| Formula | Space group | Theory | Remark | Atomic volume [Å³ per atom] |
|---|---|---|---|---|
| Sb$_2$GaP$_2$As | P3m1 | DFT-PBEsol | doubtful: it relaxed to a cell whose proportions differ from the given one's by over 8% | 27.9 |